DFT results

We ran r²SCAN on rhombohedral CsNa₂Cu₃As₂ (space group R3̄m, no. 166) and found that its As 4p PDOS per atom integrated over occupied states is 4.4 and its As 4p-band center vs. VBM (occupied states) is -2.35 eV. We ran r²SCAN on monoclinic Ca₄RuGa (space group C2/c, no. 15) and found that its Ru 4d PDOS per atom integrated over occupied states is 8.0, its mean energy of the filled ruthenium 4d states measured from the Fermi level is -1.74 eV, its Ga 4s PDOS per atom integrated over occupied states is 1.7, its mean energy of the filled gallium 4s states measured from the Fermi level is -5.71 eV, its Ga 4p PDOS per atom integrated over occupied states is 3.7 and its mean energy of the filled gallium 4p states measured from the Fermi level is -1.05 eV. We ran r²SCAN on thomsenolite (NaCaAlF₆·H₂O) and found that its F 2p PDOS per atom integrated over occupied states is 5.7 and its F 2p-band center vs. VBM (occupied states) is -1.82 eV. When monoclinic TlBiIn₂Br₆ (space group P2₁/c, no. 14) is calculated with r2SCAN+rVV10, the Tl 6s PDOS per atom integrated over occupied states is 1.9, the Tl 6s-band center vs. VBM (occupied states) is -4.02 eV, the Tl 6p PDOS per atom integrated over occupied states is 0.8, the Bi 6s PDOS per atom integrated over occupied states is 2.0, the Bi 6s-band center vs. VBM (occupied states) is -10.12 eV and the Bi 6p PDOS per atom integrated over occupied states is 2.0. When CGGG garnet is calculated with r²SCAN, the Ga 4s PDOS per atom integrated over occupied states is 0.5, the Ga 4s-band center vs. VBM (occupied states) is -5.75 eV, the Ga 4p PDOS per atom integrated over occupied states is 0.8, the Ga 4p-band center vs. VBM (occupied states) is -3.56 eV, the Ge 4s PDOS per atom integrated over occupied states is 0.6 and the Ge 4s-band center vs. VBM (occupied states) is -6.63 eV. We ran r²SCAN on orthorhombic Y₂FeGe₄ (space group Amm2, no. 38) and found that its Ge 4p PDOS per atom integrated over occupied states is 2.8 and its mean energy of the filled germanium 4p states measured from the Fermi level is -3.08 eV. We ran r²SCAN on tetragonal V₂FeNi (space group P4/mmm, no. 123) and found that its V 3d PDOS per atom integrated over occupied states is 3.9, its mean energy of the filled vanadium 3d states measured from the Fermi level is -2.23 eV, its Fe 3d PDOS per atom integrated over occupied states is 6.8, its mean energy of the filled iron 3d states measured from the Fermi level is -2.93 eV, its Ni 3d PDOS per atom integrated over occupied states is 8.7 and its mean energy of the filled nickel 3d states measured from the Fermi level is -2.64 eV. When rhombohedral Sr₃PdPt₈ (space group R3̄m, no. 166) is calculated with r²SCAN, the Pd 4d PDOS per atom integrated over occupied states is 9.4, the mean energy of the filled palladium 4d states measured from the Fermi level is -2.88 eV, the Pt 5d PDOS per atom integrated over occupied states is 9.1 and the mean energy of the filled platinum 5d states measured from the Fermi level is -3.12 eV. We ran r²SCAN on rhombohedral Cu₃InCr₈S₁₆ (space group R3m, no. 160) and found that its Cu 3d PDOS per atom integrated over occupied states is 9.6, its mean energy of the filled copper 3d states measured from the Fermi level is -2.08 eV, its In 5s PDOS per atom integrated over occupied states is 0.9, its mean energy of the filled indium 5s states measured from the Fermi level is -7.58 eV, its In 5p PDOS per atom integrated over occupied states is 1.5 and its Cr 3d PDOS per atom integrated over occupied states is 4.7. We ran r²SCAN on tetragonal Sr₃Sc₂O₅Se (space group P4/mmm, no. 123) and found that its Sc 3d PDOS per atom integrated over occupied states is 1.3, its Sc 3d-band center vs. VBM (occupied states) is -3.18 eV, its O 2p PDOS per atom integrated over occupied states is 5.1, its O 2p-band center vs. VBM (occupied states) is -2.65 eV, its Se 4p PDOS per atom integrated over occupied states is 5.3 and its Se 4p-band center vs. VBM (occupied states) is -1.02 eV. When tetragonal Li₄Ag₄Al (space group I4/mmm, no. 139) is calculated with r²SCAN, the Ag 4d PDOS per atom integrated over occupied states is 9.9, the mean energy of the filled silver 4d states measured from the Fermi level is -5.08 eV, the Al 3p PDOS per atom integrated over occupied states is 3.0 and the mean energy of the filled aluminum 3p states measured from the Fermi level is -2.20 eV. We ran r2SCAN+rVV10 on K3CeY3Se8 (space group R-3m) and found that its Se 4p PDOS per atom integrated over occupied states is 4.8 and its Se 4p-band center vs. VBM (occupied states) is -1.36 eV. We ran r²SCAN on CoIrGe4 (space group P4/mmm) and found that its Ge 4p PDOS per atom integrated over occupied states is 2.6 and its mean energy of the filled germanium 4p states measured from the Fermi level is -4.24 eV. When tetragonal Rb₃Hg₂Br₅Cl₂ (space group I4/mmm, no. 139) is calculated with r2SCAN+rVV10, the Rb 4p PDOS per atom integrated over occupied states is 6.0, the Rb 4p-band center vs. VBM (occupied states) is -9.97 eV, the Hg 5d PDOS per atom integrated over occupied states is 10, the Hg 5d-band center vs. VBM (occupied states) is -6.07 eV, the Br 4p PDOS per atom integrated over occupied states is 5.6 and the Br 4p-band center vs. VBM (occupied states) is -1.80 eV. We ran r²SCAN on cubic RhIrSi (space group F4̄3m, no. 216) and found that its Rh 4d PDOS per atom integrated over occupied states is 8.4, its mean energy of the filled rhodium 4d states measured from the Fermi level is -2.60 eV, its Ir 5d PDOS per atom integrated over occupied states is 8.1, its mean energy of the filled iridium 5d states measured from the Fermi level is -2.84 eV, its Si 3p PDOS per atom integrated over occupied states is 2.7 and its mean energy of the filled silicon 3p states measured from the Fermi level is -4.60 eV. We ran r²SCAN on tetragonal MnPt₅Ag₂ (space group I4/mmm, no. 139) and found that its Mn 3d PDOS per atom integrated over occupied states is 5.5, its mean energy of the filled manganese 3d states measured from the Fermi level is -2.89 eV, its Pt 5d PDOS per atom integrated over occupied states is 9.1, its mean energy of the filled platinum 5d states measured from the Fermi level is -3.13 eV, its Ag 4d PDOS per atom integrated over occupied states is 9.8 and its mean energy of the filled silver 4d states measured from the Fermi level is -4.47 eV.